## orthorhombic Ba$_2$Zn$_4$Al$_2$SiGe (Amm2, #38)
r2SCAN results
formation energy: -0.3 eV per atom

## CdAs2PbO6 (R3)
SCAN+rVV10 results
formation energy: -1.2 eV per atom

## orthorhombic ordered InP$_{0.75}$Sb$_{0.25}$ (Pmm2, #25)
PET-OMAD-S (machine-learned potential) results
formation energy: -0.1 eV per atom

## tetragonal Sc$_2$RuPt (P4/mmm, #123)
r2SCAN results
formation energy: -1.1 eV per atom